Computed values

LiBO2 (I-42d), temperature: 3200; PET-MAD, by classical dynamics at 300 K; α_L(300 K) from MD with a universal MLIP 14.1 ×10⁻⁶ K⁻¹
NaCl-type lanthanum monosulfide; derived from r2SCAN and from the RPA on formation and cohesion (on PBEsol's orbitals); RPA correction to the DFT formation energy 0.16 eV/atom
Li3TiV2O6 (C2/m, #12); r2SCAN+U; cell volume per atom 9.0 Å^3/atom
CaFe2OS2 (Pmmn); r²SCAN; heat of formation -1.46 eV/atom
bismuth pentafluoride (I4/m, #87); r2SCAN+rVV10; calculated density 5.99 g/cm3; energy relative to competing phases -120 meV/atom; E_coh per atom 3.14 eV/atom [lab value: density = 5.55 g/cm³ (298 K)]
smithsonite (zinc carbonate); r²SCAN; modulus of rigidity (G) 58 GPa; tensile modulus 152 GPa
FeTi2VO7 (P-1, #2), double counting: following, kelvin: 600; PBEsol+DMFT at 600 K; magnetic-ion share of the DOS at whichever edge of that gap has the smaller share 74 %
Sc4Zr3S12 (P2/m, #10); r²SCAN; calculated density 3.24 g/cm3; energy relative to competing phases 16 meV/atom; E_coh per atom 5.60 eV/atom
Hf3Ta5Rh10Al2 (P4/mmm, #123); GGA-PBE; cell volume per atom 15.9 Å^3/atom
Na2LiAs (P63/mmc, #194); r2SCAN+rVV10; heat of formation -0.64 eV/atom
GdCoAl3 (Pm-3m, #221); r²SCAN; modulus of rigidity (G) 47 GPa; tensile modulus 122 GPa
MnSiO3 (Cc); r²SCAN; net spin moment 0.00 μ_B/atom
wülfingite (zinc(II) hydroxide); r2SCAN+rVV10; calculated density 3.21 g/cm3; energy relative to competing phases 8 meV/atom; E_coh per atom 3.71 eV/atom [lab value: density = 3.05 g/cm³ (orthorhombic, 298 K)]
Ta2BSe2 (P-3m1, #164); r2SCAN+rVV10; exfoliation energy 24.2 meV/Å²; E_exf (no vdW term) 4.5 meV/Å²
Li13Si3 (P2/m, #10); GGA-PBE; heat of formation -0.20 eV/atom
Er4Rh7In6 (Im-3m, #229); GGA-PBE (remark: 4f levels left out); computed VBM–CBM gap 0.00 eV
Ta4NiSi (P4/mcc, #124); r²SCAN; heat of formation -0.44 eV/atom
LaFeNi4 (P6/mmm, #191); r²SCAN; heat of formation -0.19 eV/atom [lab value: LaFeNi4 (CaCu5 type, P6/mmm): formation enthalpy = -129.7 kJ/mol (298 K, calorimetry)]
Sc3Zr (P63/mmc, #194); GGA-PBE; cell volume per atom 24.1 Å^3/atom
BaSe (P63/mmc); HSE06; computed VBM–CBM gap 3.15 eV [lab value: BaSe (NaCl structure, Fm-3m): band gap = 3.42 eV (2 K, indirect, X-Gamma)]
Li4Al3H13 (P-43m, #215); r²SCAN; computed VBM–CBM gap 6.06 eV
TiNbFe4 (F-43m, #216), element: Fe; r2SCAN, contact part; Fermi contact hyperfine field at Fe 14.5 T
Na4HgTl (Fmmm); r²SCAN; heat of formation -0.14 eV/atom
caesium periodate (I41/a, #88); r2SCAN, harmonic; lowest Γ-point optical phonon frequency (r2SCAN, negative if imaginary) 37 cm-1; highest Γ-point phonon frequency without LO-TO splitting (r2SCAN) 858 cm-1; lowest phonon frequency at cell-doubling wave vectors from r2SCAN (negative values denote imaginary modes) 24 cm-1; largest imaginary phonon frequency (r2SCAN, given as negative, 0 if none) 0 cm-1; ω_max (r2SCAN) 881 cm-1; mean vibrational frequency from the r²SCAN functional 305 cm-1